Calculated properties

Calculations on chalcopyrite CuAlSe$_{2}$ (I-42d) with PBE yield a cell parameter a of 5.647 Å, a c-axis length of 11.16 Å, a density of 4.639 g/cm^3, a ⟨d$_{NN}$⟩ of 2.433 Å and a smallest interatomic separation of 2.430 Å. Experimentally, it has a = 5.617, c = 10.92 Å (chalcopyrite, 298 K) and a density of 4.7 g/cm³ (chalcopyrite).
With PBE, we obtain for Ag substituting for Bi in GdPtBi (F-43m) (1 in 8) a cell parameter a of 6.781 Å, an average distance from the dopant site to its 4 nearest neighbors of 2.996 Å and a ΔV$_{atom}$/V$_{atom}$ of -0.367 %.